Computed values

ordered Hf0.5Zr0.5O2 (Pc), Al(Zr)-F(O) associate, polar orthorhombic phase, Hf and Zr in alternate (001) planes, charge -1, spin 1/2, on the O site with 1 Hf and 2 Zr at a mean 2.11 Å, about C1 symmetry, nucleus: O with 2 Zr at 2.11 to 2.31 Å and 2 Hf at 2.13 to 2.18 Å, 2.31 Å from the atom with the most spin | DD-PBE0 on HSE06 geometries | ¹⁷O Fermi contact term -8.46 MHz | A_dip(¹⁷O) (A∥ = A_iso + 2A_dip) -6.17 MHz | ¹⁷O quadrupolar coupling constant CQ -1.03 MHz | Voronoi atomic spin population ρ 0.079 electrons
beta-gallium oxide (C2/m), Pd(Ga), charge 0, spin 1/2, on the Ga site with 6 O at a mean 2.00 Å, about C1 symmetry, nucleus: O with 2 Ga at 1.84 to 1.95 Å and 1 Pd at 2.02 Å, 2.02 Å from the atom with the most spin | r2SCAN on HSE06 geometries (remark: in a test radical the isotropic part was over 25% off the all-electron value) | ¹⁷O Fermi contact term -24.2 MHz | A_dip(¹⁷O) (A∥ = A_iso + 2A_dip) -5.02 MHz
cubic Y2O3 (Ia-3), Zr on Y's site, charge 0, spin 1/2, on the Y site with 6 O at a mean 2.28 Å, about C3 symmetry, nucleus: O with 4 Y at 2.25 to 2.32 Å, 5.75 Å from the atom with the most spin, mean of 3 alike | DD-PBE0 on HSE06 geometries | ¹⁷O Fermi contact term -2.12 MHz | A_dip(¹⁷O) (A∥ = A_iso + 2A_dip) -0.25 MHz | ¹⁷O quadrupolar coupling constant CQ -1.02 MHz | Voronoi atomic spin population ρ 0.002 electrons
monoclinic hafnium oxide (P21/c), Mg(Hf)-Sc(Hf) associate, charge 0, spin 1/2, about C1 symmetry, nucleus: O with 1 O at 1.33 Å, 1 Mg at 2.28 Å and 1 Hf at 2.31 Å, 1.33 Å from the atom with the most spin | DD-PBE0 on HSE06 geometries | ¹⁷O Fermi contact term -37.2 MHz | A_dip(¹⁷O) (A∥ = A_iso + 2A_dip) -77.0 MHz | Voronoi atomic spin population ρ 0.429 electrons
baddeleyite (zirconia), Ge(Zr)-Ge(Zr) associate, charge -1, spin 1/2, about C1 symmetry, nucleus: O with 3 Zr at 2.13 to 2.18 Å, 2.54 Å from the atom with the most spin | DD-PBE0 on HSE06 geometries (remark: this charge is never the stable one) | ¹⁷O Fermi contact term -71.0 MHz | A_dip(¹⁷O) (A∥ = A_iso + 2A_dip) -12.9 MHz | ¹⁷O quadrupolar coupling constant CQ -0.62 MHz | Voronoi atomic spin population ρ 0.093 electrons
alpha-alumina (R-3c), Ga(Al)-Cu(i) associate, charge +2, spin 1/2, about C1 symmetry, nucleus: O with 1 Cu at 1.90 Å, 3 Al at 1.90 to 2.09 Å and 1 Ga at 2.17 Å, 1.9 Å from the atom with the most spin | PBEsol on HSE06 geometries | ¹⁷O Fermi contact term -32.7 MHz | A_dip(¹⁷O) (A∥ = A_iso + 2A_dip) -21.2 MHz | ¹⁷O quadrupolar coupling constant CQ 2.83 MHz | Voronoi atomic spin population ρ 0.122 electrons
tetragonal hafnium silicate (I41/amd), Cu(Hf), charge -2, spin 1/2, about C2v symmetry, nucleus: O with 1 Si at 1.62 Å, 1 Cu at 2.06 Å and 1 Hf at 2.19 Å, 2.06 Å from the atom with the most spin, mean of 2 alike | r2SCAN on HSE06 geometries (remark: in a test radical the isotropic part was over 25% off the all-electron value) | ¹⁷O Fermi contact term -53.2 MHz | A_dip(¹⁷O) (A∥ = A_iso + 2A_dip) -9.20 MHz
anatase titanium dioxide, Ni(Ti), charge +2, spin 1, about C2 symmetry, nucleus: O with 1 Ni at 1.84 Å and 2 Ti at 1.98 to 1.99 Å, 2.59 Å from the atom with the most spin, mean of 2 alike | DD-PBE0 on HSE06 geometries (remark: a lower, rearranged state exists) | ¹⁷O Fermi contact term -0.43 MHz | A_dip(¹⁷O) (A∥ = A_iso + 2A_dip) -3.30 MHz | ¹⁷O quadrupolar coupling constant CQ -7.75 MHz | Voronoi atomic spin population ρ 0.008 electrons
α-quartz silica, C(O)-K(i) associate, charge 0, spin 1/2, about C1 symmetry, nucleus: O with 2 Si at 1.61 to 1.62 Å, 2.79 Å from the atom with the most spin | DFT-HSE06 | ¹⁷O Fermi contact term -9.91 MHz | A_dip(¹⁷O) (A∥ = A_iso + 2A_dip) -3.94 MHz | ¹⁷O quadrupolar coupling constant CQ -5.31 MHz | EFG asymmetry parameter η 0.19 | Voronoi atomic spin population ρ 0.024 electrons | s-projected spin magnetization within the atom's PAW sphere 0.001 electrons
bixbyite indium oxide, Mo(In), charge +1, spin 1, on the In site with 6 O at a mean 2.19 Å, about C2 symmetry, nucleus: O with 1 Mo at 2.01 Å and 3 In at 2.24 to 2.30 Å, 2.01 Å from the atom with the most spin, mean of 2 alike | DFT-HSE06 | ¹⁷O Fermi contact term 1.21 MHz | A_dip(¹⁷O) (A∥ = A_iso + 2A_dip) -2.78 MHz | Voronoi atomic spin population ρ 0.042 electrons | net p-electron spin within the atom's projector augmented-wave sphere 0.003 electrons
hexagonal germanium dioxide, Al(Ge), charge 0, spin 1/2, about C1 symmetry, nucleus: O with 1 Al at 1.70 Å and 1 Ge at 1.71 Å, 2.77 Å from the atom with the most spin | PBEsol on HSE06 geometries (remark: HSE06, which gave the structure, may spread the hole too far) | ¹⁷O Fermi contact term -2.19 MHz | A_dip(¹⁷O) (A∥ = A_iso + 2A_dip) -14.4 MHz | ¹⁷O quadrupolar coupling constant CQ -5.36 MHz | Voronoi atomic spin population ρ 0.095 electrons
MgO (Fm-3m), N on O's site next to a vacancy of O, charge 0, spin 1/2, about C2v symmetry, nucleus: O with 6 Mg at 2.08 to 2.14 Å, 2.08 Å from the atom with the most spin, mean of 2 alike | PBEsol on HSE06 geometries | ¹⁷O Fermi contact term -15.0 MHz | A_dip(¹⁷O) (A∥ = A_iso + 2A_dip) -2.64 MHz | ¹⁷O quadrupolar coupling constant CQ -0.56 MHz | Voronoi atomic spin population ρ 0.019 electrons
zinc oxide, Bi(Zn), charge +2, spin 1/2, about C3v symmetry, nucleus: O with 4 Zn at 1.92 to 1.98 Å, 3.15 Å from the atom with the most spin, mean of 6 alike | DD-PBE0 on HSE06 geometries | ¹⁷O Fermi contact term -2.64 MHz | A_dip(¹⁷O) (A∥ = A_iso + 2A_dip) -0.86 MHz | ¹⁷O quadrupolar coupling constant CQ -0.39 MHz | Voronoi atomic spin population ρ 0.005 electrons
tetragonal SrTiO3 (I4/mcm), Ru on Ti's site, charge 0, spin 1, about C1 symmetry, nucleus: O with 1 Ti at 1.89 Å, 1 Ru at 2.00 Å and 3 Sr at 2.68 to 2.78 Å, 2.0 Å from the atom with the most spin | r2SCAN on HSE06 geometries (remark: some of the distortion may be the host's own; in a test radical the isotropic part was over 25% off the all-electron value) | ¹⁷O Fermi contact term -1.64 MHz | A_dip(¹⁷O) (A∥ = A_iso + 2A_dip) -2.79 MHz
tetragonal zirconium silicate (I41/amd), La(Zr)-Y(Zr) associate, charge 0, spin 1, about C1 symmetry, nucleus: O with 1 Si at 1.60 Å, 1 Y at 2.29 Å and 1 La at 2.40 Å, 5.61 Å from the atom with the most spin | PBEsol on HSE06 geometries (remark: the defect's images may have set the spin's place) | ¹⁷O Fermi contact term -4.22 MHz | A_dip(¹⁷O) (A∥ = A_iso + 2A_dip) -21.1 MHz | ¹⁷O quadrupolar coupling constant CQ -3.97 MHz | Voronoi atomic spin population ρ 0.266 electrons